Calculated properties

We ran transition-state theory with Eckart tunneling on PBE0-D3(BJ)//ωB97X-D3(BJ) on the gas-phase reaction Si(CH3)3(OCH3) + HOSiH2OSiH2OH → Si(CH3)3(OSiH2OSiH2OH) + CH3OH (second reactant: a molecular model of a pair of neighbouring silanols; surface modeled: silica) (remark: not checked against measurements; a proton relay through the neighboring OH wasn't searched, and can be far lower) and found that its log10 k_HPL at 100 °C (k in cm³/molecule/s) is -29.5, its log10 k_HPL at 200 °C (k in cm³/molecule/s) is -26.8, its log10 k_HPL at 300 °C (k in cm³/molecule/s) is -25.1 and its log10 k_HPL at 400 °C (k in cm³/molecule/s) is -23.8. We ran transition-state theory with Eckart tunneling on PW6B95-D3(BJ)//ωB97X-D3(BJ) on Ru(dmbd)(CO)2(g) + CH3CH2I(g) → Ru(C2H5)(dmbd)I(CO)2(g) (oxidative addition) (dmbd: 2,3-dimethylbutadiene) (remark: the same calculation in ωB97M-V missed its lab check on rates; may be far slower at low pressure; backside and radical paths weren't searched) and found that its log10 k_HPL at 100 °C (k in cm³/molecule/s) is -22.8, its log10 k_HPL at 200 °C (k in cm³/molecule/s) is -21.4, its log10 k_HPL at 300 °C (k in cm³/molecule/s) is -20.4 and its log10 k_HPL at 400 °C (k in cm³/molecule/s) is -19.7.